crystal, case, functional, remark, s-orbital spin population in the atom's PAW sphere [electrons], p-electron spin moment of the atom within its PAW sphere [electrons], d-orbital spin population in the atom's PAW sphere [electrons]
InGaZnO4 quenched into the amorphous state at 3 K ps⁻¹, "Ga atom (neighbours O at 1.82, 1.82 and 1.85 Å; nearest metal Ga at 2.90 Å; 2.4 Å from the defect) at an O vacancy holding one H (charge 0; as H on metal; the missing O was bonded to 1 In, 1 Ga and 1 Zn; nearest metals Zn at 1.7 Å, In at 2.0 Å, Ga at 2.4 Å, Ga at 3.4 Å and Ga at 3.6 Å)", LAK on r2SCAN geometries, a learned potential made the glass; this form is never the stable one in HSE06, 0.039, 0.063, 0.018